Task: estimate the r2SCAN+rVV10 result for AsNa (space group P212121).
Answer: formation energy -0.50 eV/atom
As measured, it has a formation enthalpy of -96.2 kJ/mol, or -0.499 eV/atom (single crystal, 298.15 K).

Q: What does r2SCAN+rVV10 give for MnBr3 (space group P-1)?
A: The net spin moment is 0.00 μ_B/atom.

Task: estimate the DFT-r2SCAN result for AcPaO4 (space group I41/amd) (no spin).
Answer: D_calc 9.79 g/cm³ and E_coh 7.40 eV/atom

Task: estimate the DFT-PBE result for Br4CdCs2 (space group P21/m).
Answer: formation energy -1.46 eV/atom